DFT results

PBEsol on HSE06 geometries run on wurtzite aluminum nitride (P6₃mc), calcium–zirconium complex (CaAl–ZrAl), charge -1, spin 1/2, about Cs symmetry, nucleus: Al with 4 N at 1.87 to 1.92 Å, 3.0 Å from the atom with the most spin finished: ²⁷Al quadrupolar coupling constant = -2.73 MHz, Voronoi atomic spin population ρ = 0.020 electrons
PBEsol on HSE06 geometries run on α-aluminum oxide, substitutional ruthenium on the aluminum site (RuAl), charge +2, spin 3/2, about C3 symmetry, nucleus: Al with 6 O at 1.80 to 2.06 Å, 2.88 Å from the atom with the most spin, mean of 3 alike finished: ²⁷Al quadrupolar coupling constant = -3.30 MHz, Voronoi atomic spin population ρ = 0.005 electrons